Computed values

Zn-doped AlAs (F-43m, 6.8×10²⁰ cm⁻³, 3.12% of Al sites substituted), non-SOC calculation, ordered array of neutral impurities, host at its undoped r2SCAN lattice constants by LAK on r2SCAN geometries (remark: the same calculation in HSE06 missed its lab check) -> optical effective mass of the holes 0.575 m_e, unscreened plasma energy 1.28 eV
F-43m BP with [C_P] = 2.7×10²¹ cm⁻³ (6.25% of P sites), non-SOC calculation, ordered array of neutral impurities, host at its undoped r2SCAN lattice constants by TASK on r2SCAN geometries (remark: the same calculation in HSE06 missed its lab check) -> optical effective mass of the holes 0.404 m_e, unscreened plasma energy 3.02 eV
F-43m GaP with [Zn_Ga] = 1.5×10²¹ cm⁻³ (6.25% of Ga sites), non-SOC calculation, ordered array of neutral impurities, host at its undoped r2SCAN lattice constants by LAK on r2SCAN geometries (remark: the same calculation in HSE06 missed its lab check) -> optical effective mass of the holes 0.518 m_e, unscreened plasma energy 2.03 eV
F-43m SiGe with [Be_Ge] = 1.5×10²¹ cm⁻³ (6.25% of Ge sites), ordered alloy, neutral dopants in a periodic supercell, undoped r2SCAN lattice parameters, without SOC by HSE06 on r2SCAN geometries (remark: this method missed its lab check) -> optical effective mass of the holes 0.387 m_e, unscreened plasma energy 3.23 eV
Be-doped AlAs (F-43m, 3.4×10²⁰ cm⁻³, 1.56% of Al sites substituted), non-SOC calculation, ordered array of neutral impurities, host at its undoped r2SCAN lattice constants by TASK on r2SCAN geometries (remark: the same calculation in HSE06 missed its lab check) -> optical effective mass of the holes 0.553 m_e, unscreened plasma energy 0.923 eV